DFT results

Task: estimate the r²SCAN result for Li diffusion via vacancies in iridium (Ir) in Fm-3m (substituting for Ir, as a complex with a vacant Ir site).
Answer: Bader charge of Li (in the lowest state) 0.85 e, magnetic moment of Li (in the lowest state) 0.0 μB, relaxation volume (in the lowest state) -7.8 Å³ and shortest Li-Ir distance (in the lowest state) 2.70 Å